DFT results

Task: estimate the VASP (PBEsol with hybrid band edges) result for 10^18 cm⁻³ P-doped WS2 from growth at 600 °C and anion share 0.1 (remark: an upper limit).
Answer: log10 of the compensating charge density in e/cm³ 12